DFT results

When the transition state for the gas-phase ligand-exchange reaction RuH(O)F3 + SiH4 → RuH2(O)F2 + SiH3F (reaction path with 2S+1 = 1) is calculated with ωB97X-D3(BJ), the d(Si–F) of the forming bond is 2.26 Å and the MBO of the forming Si–F bond is 0.20.
We ran ωB97X-D3(BJ) on the transition state of the gas-phase ligand exchange MoOF4 + SiCl4 → MoOClF3 + SiCl3F (singlet path) and found that its d(Si–F) of the forming bond is 2.14 Å and its MBO of the forming Si–F bond is 0.30.